alpha-BeSO4, biaxial ε∥ = -1%, (001) plane | DFT-PBE | theoretical minimum vertical band gap 7.323 eV